First-principles data

As2GeSi (Cm) by r2SCAN -> formation energy from the elements -0.1 eV/atom
Cu9La3Zn2 (Immm) by r2SCAN -> average volume per atom 17 A^3/atom
TaVO4 (P42) by r2SCAN+U -> net magnetic moment μ 0.0 μB/atom
Ge3Si4Sn (I-42m) by HSE06 -> computed minimum direct band gap 1.06 eV, ρ_calc 4.10 g/cm^3, energy above the convex hull of competing phases 71 meV atom⁻¹
AsSbZn2 (Pca2_1) by r2SCAN -> formation energy from the elements -0.1 eV/atom
PbPtTi6 (F4_132) by r2SCAN -> computed bandgap 0.0 eV
H3ScTi (P4/nmm) by LDA -> computed bandgap 0.0 eV
N2SrTi (P4/nmm) by r2SCAN with the gap of HSE06, with independent particles -> thin-film extinction coefficient (k) at λ = 248 nm 1.19, film n at 248 nm 2.62
K4Zn2Sn12Ge9 (P42/mmc), (211) surface by r2SCAN (remark: may be polar) -> surface energy 0.6 J m⁻²
LiO2Ti (I4_1/amd) by r2SCAN -> bulk modulus B 174 GPa
potassium iodate (R3c), (11-26) surface by r2SCAN -> surface energy 0.3 J m⁻²
CaCu3O4 (Pm-3n) by r2SCAN+U -> Λ_50 (r2SCAN+U phonon BTE, 300 K) 57.9 nm, 4-phonon to total scattering rate ratio τ_4ph⁻¹/τ_tot⁻¹ for heat-carrying modes (phonon BTE, r2SCAN+U, 300 K) 4.0 %